Simulation summary

α-cristobalite SiO2(101) surface with 4.9 single silanol groups per nm², F atom (bonded to Al) of intact adsorbed AlF3, surface coverage 0.61 nm⁻² by HSE06 ΔSCF on r²SCAN+rVV10 geometries (remark: not checked against measurements) -> core-level F 1s binding-energy shift (relative to F bonded to Al in gaseous AlF3) -2.04 eV
amorphous HfO2 surface at a coverage of 6.7 OH per nm², F atom (in C5HF6O2; bonded to C; one of 6 alike) of reacted hexafluoroacetylacetone (enol) (split into C5HF6O2 (on Hf) and H (on O)), surface coverage 0.84 nm⁻² by PBEsol ΔSCF on r²SCAN+rVV10 geometries (remark: not checked against measurements; one small patch, and a learned potential made the glass; other products may be lower) -> core-level F 1s binding-energy shift (relative to F bonded to C in gaseous Hhfac, 1.34 Å from its heavy neighbour) -1.96 eV
amorphous Al2O3 surface at a coverage of 7.2 OH per nm², F atom (bonded to Si, and to Al of the surface) of intact adsorbed SiMe3F, surface coverage 0.90 nm⁻² by PBEsol ΔSCF on r²SCAN+rVV10 geometries (remark: not checked against measurements; one small patch, and a learned potential made the glass; the surface is metastable, as it has a lower form) -> core-level F 1s binding-energy shift (relative to F bonded to Si in gaseous SiMe3F) 0.72 eV